Simulation summary

- CsRbNa2S2 (P4mm): r²SCAN+D3(BJ) average ε∞ 3.464, zero-frequency electronic refractive index (directional average) 1.861, Δn (ne − no) 0.006
- TeO3 (R-3c), +3% uniaxial strain along [0001]: PBEsol (remark: doubtful) average ε∞ 5.508, zero-frequency electronic refractive index (directional average) 2.347
- NaLi₃O₂ (Pn3̄m, No. 224): PBEsol average ε∞ 3.012, zero-frequency electronic refractive index (directional average) 1.735, Δn (ne − no) 0.000
- NaLiSn₂Br₆ (R3, No. 146): LDA (remark: doubtful) average ε∞ 4.192, zero-frequency electronic refractive index (directional average) 2.047, Δn (ne − no) -0.015